Simulation summary

Q: What does r²SCAN+rVV10 give for the reaction SiMe3(NMe2) → SiMe3* + NMe2* (dissociative adsorption) on adsorbate-free amorphous Al2O3 (1.11 nm² supercell) (remark: one patch of a glass that a learned potential made; charges from the smooth valence density)?
A: The Bader charge on the reacting O atom in the transition state is -1.65 e, the Bader charge on the reacting Al atom in the transition state is 2.46 e, the Bader charge on the reacting Si atom in the transition state is 2.87 e and the Bader charge on the reacting N atom in the transition state is -1.52 e.

Task: estimate the r²SCAN+rVV10 result for the reaction O-H* + Mo(NtBu)2(NMe2)2 → O-Mo(NtBu)2(NMe2)* + HNMe2 (Mo(NtBu)2(NMe2)2 = bis(tert-butylimido)bis(dimethylamido)molybdenum) on a-TiO2 with a surface OH coverage of 4.1 per nm² (1.46 nm² supercell) (remark: one patch of a glass that a learned potential made).
Answer: Bader charge of the reacting O atom at the transition state -1.26 e, Bader charge of the reacting H atom at the transition state 0.58 e, Bader charge of the reacting Mo atom at the transition state 2.30 e and Bader charge of the reacting N atom at the transition state -1.16 e

Task: estimate the r²SCAN+rVV10 result for the reaction O-H* + Mo(C6H6)2 → O-Mo(C6H6)(C6H6·H)* at a full inhibitor layer of (dimethylamino)trimethylsilane (bound by SiMe3(NMe2) + H* → SiC3H9* + C2H7N; 2.8 per nm²), less one molecule per cell, on amorphous SiO2 with 4.1 OH per nm² (1.45 nm² cell) (remark: one patch of a glass that a learned potential made; the slab has a lower form).
Answer: Bader charge of the reacting O atom at the transition state -1.47 e, Bader charge of the reacting H atom at the transition state 0.36 e, Bader charge of the reacting Mo atom at the transition state 1.29 e and Bader charge of the reacting C atom at the transition state -0.28 e

Task: estimate the r²SCAN+rVV10 result for the reaction O-H* + O-Hf(C5H5)(NMe2)2* → (O)2Hf(C5H5)(NMe2)* + HNMe2 (later ligand exchange; following O-H* + HfCp(NMe2)3 → O-Hf(C5H5)(NMe2)2* + HNMe2; the grafted Hf is bonded to two O and one OH of the surface) on hydroxylated monoclinic ZrO2(001) surface with a bridging OH density of 7.5 nm⁻² (1.07 nm² surface cell).
Answer: Bader charge of the reacting O atom at the transition state -1.29 e, Bader charge of the reacting H atom at the transition state 0.57 e, Bader charge of the reacting Hf atom at the transition state 2.54 e and Bader charge of the reacting N atom at the transition state -1.19 e

Q: What does r²SCAN+rVV10 give for the reaction O-H* + MoCl5 → O-MoCl4* + HCl at a full inhibitor layer of butylphosphonic acid (bound by BuPO3H2 + OH* → PC4H10O3* + H2O; 1.4 per nm²), less one molecule per cell, on model native oxide of W: a-WO3, 4.1 OH nm⁻² (1.46 nm² supercell) (remark: one patch of a glass that a learned potential made)?
A: The Bader charge of the reacting O atom at the transition state is -1.15 e, the Bader charge of the reacting H atom at the transition state is 0.50 e, the Bader charge of the reacting Mo atom at the transition state is 2.19 e and the Bader charge of the reacting Cl atom at the transition state is -0.48 e.

Task: estimate the r²SCAN+rVV10 result for the reaction [C5H7O2]* + HfCp2Me2 → Me* + [C5H7O2]Hf(C5H5)2Me* (HfCp2Me2 = bis(cyclopentadienyl)dimethylhafnium) at a full inhibitor layer of acetylacetone (enol) (bound by Hacac + OH* → C5H7O2* + H2O; 3.3 per nm²) on a-HfO2 with a surface OH coverage of 6.7 per nm² (1.19 nm² supercell) (remark: an unconfirmed saddle; one patch of a glass that a learned potential made).
Answer: Bader charge of the reacting O atom at the transition state -1.30 e and Bader charge of the reacting C atom at the transition state -0.58 e

Task: estimate the r²SCAN+rVV10 result for the reaction O-H* + SiCl4 → O-SiCl3* + HCl (first ligand exchange) on a-InGaZnO4 at a surface coverage of 6.9 OH/nm² (1.16 nm² supercell) (remark: one patch of a glass that a learned potential made; charges from the smooth valence density).
Answer: Bader charge on the reacting O atom in the transition state -1.48 e, Bader charge on the reacting H atom in the transition state 0.68 e, Bader charge on the reacting Si atom in the transition state 2.94 e and Bader charge on the reacting Cl atom in the transition state -0.70 e

Task: estimate the r²SCAN+rVV10 result for the reaction [C5H6O2]H* + Hf(NEtMe)4 → [C5H6O2]Hf(NEtMe)3* + HNEtMe (Hf(NEtMe)4 = tetrakis(ethylmethylamido)hafnium) at a full inhibitor layer of acetylacetone (enol) (bound by Hacac → C5H7O2* + ½ H2; 2.5 per nm²), less one molecule per cell, on bare (0001) face of ruthenium (1.57 nm² supercell).
Answer: Bader charge of the reacting O atom at the transition state -1.18 e, Bader charge of the reacting H atom at the transition state 0.59 e, Bader charge of the reacting Hf atom at the transition state 2.39 e and Bader charge of the reacting N atom at the transition state -1.26 e

Task: estimate the r²SCAN+rVV10 result for the reaction [C2H5O]* + Ru(tmm)(CO)3 → [C2H5O]Ru(tmm)(CO)2* + CO (Ru(tmm)(CO)3 = tricarbonyl(trimethylenemethane)ruthenium) at a full inhibitor layer of ethanol (bound by EtOH + OH* → C2H5O* + H2O; 4.7 per nm²), less one molecule per cell, on a-Ta2O5 with a surface OH coverage of 4.7 per nm² (1.27 nm² supercell) (remark: an unconfirmed saddle; one patch of a glass that a learned potential made; the slab has a lower form).
Answer: Bader charge of the reacting O atom at the transition state -1.18 e, Bader charge of the reacting Ru atom at the transition state 0.87 e and Bader charge of the reacting C atom at the transition state 1.19 e

Task: estimate the r²SCAN+rVV10 result for the reaction O-H* + HfCp(OMe)3 → O-Hf(OMe)3* + CpH (HfCp(OMe)3 = (cyclopentadienyl)trimethoxohafnium) on Cu2O(100) slab with 5.6 bridge-bonded OH per nm² (native Cu oxide model) (1.43 nm² supercell).
Answer: Bader charge of the reacting O atom at the transition state -1.23 e, Bader charge of the reacting H atom at the transition state 0.40 e and Bader charge of the reacting Hf atom at the transition state 2.60 e